{"formula": "LaAsTe", "sg": "Pnma", "xc": "r2SCAN+rVV10", "net magnetic moment [μB/atom]": 0.00}
{"formula": "Ag3ZnO2 (silver zinc oxide)", "sg": "P31m", "xc": "r²SCAN", "density [g/cm³]": 8.22, "energy above competing phases [meV/atom]": 31, "cohesive energy [eV/atom]": 3.23, "states at Fermi level [per eV per atom]": 0.12}
{"formula": "TlCu2AsS4", "sg": "I-42m", "case": "(110) surface", "xc": "r2SCAN+rVV10", "surface energy [J/m2]": 0.28}
{"formula": "BaCa2O3 (barium calcium oxide)", "sg": "P-3m1", "xc": "r²SCAN", "density [g/cm³]": 4.58, "energy above competing phases [meV/atom]": 88, "cohesive energy [eV/atom]": 5.43}
{"formula": "rock salt BaS", "sg": "Fm-3m", "xc": "diffusion Monte Carlo on cohesion (with LDA's fixed nodes, against r2SCAN)", "correction by diffusion Monte Carlo to the cohesive energy [eV per atom]": -0.03}
{"formula": "CoF3 (cobalt fluoride)", "sg": "Pnma", "xc": "the RPA on the spins' coupling (on r2SCAN+U's orbitals)", "lead of parallel spins by the RPA [meV per magnetic atom]": -109, "coupling across one anion by the RPA [meV]": -18.2}
{"formula": "V-Co-Ni compound V6CoNi", "sg": "Pm-3", "xc": "r²SCAN", "volume [Å³/atom]": 12.4}
{"formula": "TaVI6 (tantalum vanadium iodide)", "sg": "Fdd2", "xc": "r²SCAN", "remark": "the magnetic order is undecided", "net magnetic moment [μB/atom]": 0.25}
{"formula": "Be3WN4 (beryllium tungsten nitride)", "sg": "P-43m", "xc": "r²SCAN", "net magnetic moment [μB/atom]": 0.00}
{"formula": "Bi3Mn3O11", "sg": "Pn-3", "xc": "r2SCAN+U", "calculated least direct gap [eV]": 0.71}
{"formula": "Sb4As2Te3", "sg": "P-6m2", "xc": "r2SCAN+rVV10", "volume [Å³/atom]": 31.9}
{"formula": "Y3RuSb6 (yttrium ruthenium antimonide)", "sg": "P21", "xc": "r2SCAN+rVV10", "density [g/cm³]": 6.67, "energy above competing phases [meV/atom]": 71, "cohesive energy [eV/atom]": 4.51, "states at Fermi level [per eV per atom]": 0.18}
{"formula": "NO2", "sg": "Pnma", "case": "(221) face", "xc": "r2SCAN+rVV10", "remark": "perhaps lowered by a distortion", "surface energy [J/m2]": 0.21}
{"formula": "KNbSe2 (potassium niobium selenide)", "sg": "P63/mmc", "case": "(0001) face", "xc": "r²SCAN", "surface energy [J/m2]": 0.50}
{"formula": "Ag3B2 (silver boride)", "sg": "P21/c", "xc": "r²SCAN", "density [g/cm³]": 8.68, "energy above competing phases [meV/atom]": 96, "cohesive energy [eV/atom]": 4.10, "states at Fermi level [per eV per atom]": 0.21}
{"formula": "La2CoGa6", "sg": "Fm-3m", "xc": "r²SCAN", "volume [Å³/atom]": 19.5}